DFT results

1. Zr2PtS3Se3 (P3m1, trigonal): SevenNet-l3i5+D3(BJ) (machine-learned potential) shear modulus (VRH average) 25.80 GPa, modulus of elasticity (Hill average) 66.44 GPa, stiffness matrix element C11 120.2 GPa, stiffness matrix element C12 41.26 GPa, stiffness matrix element C13 28.29 GPa, stiffness matrix element C33 62.27 GPa
2. LiAgPbF6 (P312, trigonal): SevenNet-0 (machine-learned potential) shear modulus (VRH average) 5.38 GPa, modulus of elasticity (Hill average) 15.30 GPa, stiffness matrix element C11 49.38 GPa, stiffness matrix element C12 35.88 GPa, stiffness matrix element C13 21.95 GPa, stiffness matrix element C33 39.51 GPa
3. Y2AgAu (Fm-3m, cubic): PET-OMAD-S (machine-learned potential) shear modulus (VRH average) 30.91 GPa, modulus of elasticity (Hill average) 82.10 GPa, highest Γ-point phonon frequency of the simulation cell 158.3 1/cm, alloy formation enthalpy from the Pm-3m parent compounds YAg and YAu -5.214 meV per atom, ν (Hill average) 0.328, polycrystalline longitudinal sound velocity 3.686 km s⁻¹
4. K2Al2SeS3 (P1): DFT (PBEsol) shear modulus (VRH average) 6.51 GPa, modulus of elasticity (Hill average) 17.23 GPa, highest Γ-point phonon frequency of the simulation cell 517.3 1/cm, alloy formation enthalpy from the C2 parent compounds KAlS2 and KAlSe2 -1.686 meV per atom, ν (Hill average) 0.324, polycrystalline longitudinal sound velocity 3.467 km s⁻¹
5. MgHgSeTe (R3m, rhombohedral): DFT (PBEsol) shear modulus (VRH average) 13.56 GPa, modulus of elasticity (Hill average) 36.72 GPa, stiffness matrix element C11 68.98 GPa, stiffness matrix element C12 35.65 GPa, stiffness matrix element C13 27.45 GPa
6. SrVZnF6 (P312, trigonal): DFT (PBEsol) shear modulus (VRH average) 21.87 GPa, modulus of elasticity (Hill average) 59.55 GPa, stiffness matrix element C11 103.6 GPa, stiffness matrix element C12 66.54 GPa, stiffness matrix element C13 59.57 GPa, stiffness matrix element C33 78.37 GPa
7. BaO (F-43m, cubic): r2SCAN meta-GGA shear modulus (VRH average) 8.89 GPa, modulus of elasticity (Hill average) 25.27 GPa, total energy with respect to the P63/mmc structure 79.72 meV per atom, ν (Hill average) 0.420; vs experiment: BaO (rock salt, Fm-3m): shear modulus = 35.55 GPa (single crystal, 298 K, Hill average from single-crystal constants, ultrasonic pulse), Poisson's ratio = 0.287 (296 K, adiabatic, Hill average of single-crystal constants, ultrasonic pulse)
8. KScTeSe (P1, triclinic): PET-OMat-S (machine-learned potential) shear modulus (VRH average) 20.49 GPa, modulus of elasticity (Hill average) 51.01 GPa, highest Γ-point phonon frequency of the simulation cell 248.9 1/cm, alloy formation enthalpy from the R-3m parent compounds KScSe2 and KScTe2 14.60 meV per atom, ν (Hill average) 0.245, polycrystalline longitudinal sound velocity 3.875 km s⁻¹
9. KNaSbH (P3m1): MACE-MPA-0 (machine-learned potential) shear modulus (VRH average) 7.36 GPa, modulus of elasticity (Hill average) 19.42 GPa, stiffness matrix element C11 28.71 GPa, stiffness matrix element C12 11.98 GPa, stiffness matrix element C13 8.98 GPa, stiffness matrix element C33 46.62 GPa
10. Cu5Sb (C2/m, monoclinic): PET-MAD-S 1.6 (machine-learned potential) shear modulus (VRH average) 27.23 GPa, modulus of elasticity (Hill average) 75.61 GPa, ν (Hill average) 0.388, polycrystalline longitudinal sound velocity 4.055 km s⁻¹, transverse sound velocity vt of the polycrystalline aggregate 1.732 km s⁻¹, elastic-constant Debye temperature TD 245.4 K
11. Cd5ZnSe4Te2 (P3m1): Stillinger-Weber (force field) shear modulus (VRH average) 24.37 GPa, modulus of elasticity (Hill average) 62.89 GPa, stiffness matrix element C11 84.81 GPa, stiffness matrix element C12 34.42 GPa, stiffness matrix element C13 30.91 GPa, stiffness matrix element C33 87.74 GPa
12. In3GaSbAs3 (R3m, rhombohedral): MACE-MPA-0 (machine-learned potential) shear modulus (VRH average) 21.30 GPa, modulus of elasticity (Hill average) 55.92 GPa, stiffness matrix element C11 84.88 GPa, stiffness matrix element C12 35.26 GPa, stiffness matrix element C13 29.19 GPa, stiffness matrix element C33 90.96 GPa
13. Ca2SiAl (Cmcm): PET-OMAD-S (machine-learned potential) shear modulus (VRH average) 30.81 GPa, modulus of elasticity (Hill average) 76.26 GPa, ν (Hill average) 0.237, polycrystalline longitudinal sound velocity 6.018 km s⁻¹, transverse sound velocity vt of the polycrystalline aggregate 3.531 km s⁻¹, elastic-constant Debye temperature TD 411.5 K
14. LaSbO4 (I41/a, tetragonal): SevenNet-l3i5 (machine-learned potential) shear modulus (VRH average) 24.38 GPa, modulus of elasticity (Hill average) 68.21 GPa, stiffness matrix element C11 184.4 GPa, stiffness matrix element C12 112.1 GPa, stiffness matrix element C13 70.13 GPa, stiffness matrix element C33 155.2 GPa
15. Fr2MnI6 (Fm-3m, cubic): DFT (PBEsol) shear modulus (VRH average) 4.98 GPa, modulus of elasticity (Hill average) 12.77 GPa, stiffness matrix element C11 13.30 GPa, stiffness matrix element C12 8.03 GPa, stiffness matrix element C44 7.61 GPa, highest Γ-point phonon frequency of the simulation cell 207.9 1/cm
16. AgCu6Si (P-6m2, hexagonal): PET-MAD-S 1.6 (machine-learned potential) shear modulus (VRH average) 48.07 GPa, modulus of elasticity (Hill average) 128.8 GPa, stiffness matrix element C11 198.9 GPa, stiffness matrix element C12 108.0 GPa, stiffness matrix element C13 88.68 GPa, stiffness matrix element C33 237.0 GPa
17. chalcopyrite MgSiSb2: r2SCAN meta-GGA shear modulus (VRH average) 22.92 GPa, modulus of elasticity (Hill average) 59.46 GPa, stiffness matrix element C11 74.36 GPa, stiffness matrix element C12 36.42 GPa, stiffness matrix element C13 39.65 GPa
18. Pd7Zn (I4/mmm, tetragonal): GFN1-xTB (tight binding) shear modulus (VRH average) 13.57 GPa, modulus of elasticity (Hill average) 39.20 GPa, stiffness matrix element C11 128.6 GPa, stiffness matrix element C12 123.0 GPa, stiffness matrix element C13 110.3 GPa, stiffness matrix element C33 126.6 GPa
19. RbBaSb (P63/mmc): DFT (PBEsol) shear modulus (VRH average) 15.55 GPa, modulus of elasticity (Hill average) 38.38 GPa, stiffness matrix element C11 46.61 GPa, stiffness matrix element C12 20.92 GPa, stiffness matrix element C13 10.34 GPa
20. tetragonal LaVO4 (I41/amd, tetragonal): PET-OMAD-S (machine-learned potential) shear modulus (VRH average) 30.05 GPa, modulus of elasticity (Hill average) 77.27 GPa, stiffness matrix element C11 104.0 GPa, stiffness matrix element C12 4.02 GPa, stiffness matrix element C13 44.27 GPa, stiffness matrix element C33 207.9 GPa
21. Cd2Be2SSe3 (Amm2, orthorhombic): PET-MAD-S 1.6 (machine-learned potential) shear modulus (VRH average) 29.36 GPa, modulus of elasticity (Hill average) 76.38 GPa, ν (Hill average) 0.301, polycrystalline longitudinal sound velocity 4.577 km s⁻¹, transverse sound velocity vt of the polycrystalline aggregate 2.443 km s⁻¹, elastic-constant Debye temperature TD 291.8 K
22. RbTaSI4 (C2, monoclinic): PET-OMat-S+D3(BJ) (machine-learned potential) shear modulus (VRH average) 9.85 GPa, modulus of elasticity (Hill average) 23.69 GPa, ν (Hill average) 0.202, polycrystalline longitudinal sound velocity 2.243 km s⁻¹, transverse sound velocity vt of the polycrystalline aggregate 1.370 km s⁻¹, elastic-constant Debye temperature TD 135.9 K
23. Hg5SeTe4 (Imm2, orthorhombic): Stillinger-Weber (force field) shear modulus (VRH average) 14.96 GPa, modulus of elasticity (Hill average) 40.29 GPa, ν (Hill average) 0.347, polycrystalline longitudinal sound velocity 2.799 km s⁻¹, transverse sound velocity vt of the polycrystalline aggregate 1.357 km s⁻¹, elastic-constant Debye temperature TD 142.2 K
24. AgGaP2Se4S2 (C2, monoclinic): HSE06+D3(BJ) shear modulus (VRH average) 19.96 GPa, modulus of elasticity (Hill average) 50.64 GPa, highest Γ-point phonon frequency of the simulation cell 560.6 1/cm, alloy formation enthalpy from the C2 parent compounds AgGaP2S6 and AgGaP2Se6 2.793 meV per atom, ν (Hill average) 0.268
25. CdGaAlSe3Te (P1, triclinic): MACE-MPA-0 (machine-learned potential) shear modulus (VRH average) 18.22 GPa, modulus of elasticity (Hill average) 46.25 GPa, ν (Hill average) 0.269, polycrystalline longitudinal sound velocity 3.494 km s⁻¹, transverse sound velocity vt of the polycrystalline aggregate 1.963 km s⁻¹, elastic-constant Debye temperature TD 212.2 K
26. Li2KInCl6 (R-3, rhombohedral): MACE-MPA-0 (machine-learned potential) shear modulus (VRH average) 7.77 GPa, modulus of elasticity (Hill average) 19.64 GPa, ν (Hill average) 0.265, polycrystalline longitudinal sound velocity 3.264 km s⁻¹, transverse sound velocity vt of the polycrystalline aggregate 1.847 km s⁻¹, elastic-constant Debye temperature TD 202.0 K
27. RhZn2In (I-4m2): MACE-MPA-0 (machine-learned potential) shear modulus (VRH average) 44.23 GPa, modulus of elasticity (Hill average) 117.3 GPa, stiffness matrix element C11 149.9 GPa, stiffness matrix element C12 108.3 GPa, stiffness matrix element C13 81.88 GPa, stiffness matrix element C33 169.1 GPa
28. MgCu2S2Se (I-4m2, tetragonal): PET-MAD-S 1.6 (machine-learned potential) shear modulus (VRH average) 17.43 GPa, modulus of elasticity (Hill average) 48.37 GPa, stiffness matrix element C11 101.6 GPa, stiffness matrix element C12 48.21 GPa, stiffness matrix element C13 64.51 GPa, stiffness matrix element C33 88.48 GPa
29. NbW4TiC6 (P-6m2): PET-OMat-S (machine-learned potential) shear modulus (VRH average) 197.7 GPa, modulus of elasticity (Hill average) 493.2 GPa, stiffness matrix element C11 591.4 GPa, stiffness matrix element C12 177.7 GPa, stiffness matrix element C13 151.2 GPa, stiffness matrix element C33 803.6 GPa
30. CuAuZnGeTe4 (I-4, tetragonal): PET-MAD-S 1.6 (machine-learned potential) shear modulus (VRH average) 18.50 GPa, modulus of elasticity (Hill average) 49.69 GPa, stiffness matrix element C11 67.11 GPa, stiffness matrix element C12 45.43 GPa, stiffness matrix element C13 45.39 GPa, stiffness matrix element C33 68.59 GPa
31. Mg3Zr2TiPd6 (Immm): PET-MAD-S 1.6 (machine-learned potential) shear modulus (VRH average) 25.97 GPa, modulus of elasticity (Hill average) 72.29 GPa, highest Γ-point phonon frequency of the simulation cell 281.1 1/cm, alloy formation enthalpy from the Fm-3m parent compounds MgZrPd2 and MgTiPd2 0.216 meV per atom, ν (Hill average) 0.392, polycrystalline longitudinal sound velocity 4.340 km s⁻¹
32. Sn5SSe4 (I4/mmm, tetragonal): DFT (PBEsol) shear modulus (VRH average) 30.32 GPa, modulus of elasticity (Hill average) 77.29 GPa, stiffness matrix element C11 95.93 GPa, stiffness matrix element C12 63.50 GPa, stiffness matrix element C13 12.22 GPa, stiffness matrix element C33 146.7 GPa